[PBE0-D3(BJ)//ωB97X-D3(BJ)] gaseous Fe(CO)3(NH3), name: amminetricarbonyliron (remark: not checked against measurements; a ground state's spin is unsure): adiabatic ionisation potential (AIP) = 6.48 eV